Computed values

Crystal & Case & Functional & Remark & Highest recoil energy among the slab's oxygen atoms [eV] & Highest recoil energy among the slab's silicon atoms [eV] & Highest recoil energy among the slab's hydrogen atoms [eV] \\
\hline
a-SiO2 (free OH areal density 1.4 nm⁻²) & one impact of a neutral 25 eV Kr atom, incident along the normal, aimed at a point 0.1 Å from the highest Si atom, on a line that passes 1.28 Å from O at the top and 1.96 Å from H 0.1 Å above the top, slab at 0 K & r2SCAN molecular dynamics & the total energy wasn't well conserved; one trajectory, not a mean; a learned potential made the glass & 4.39 & 4.10 & 0.45 \\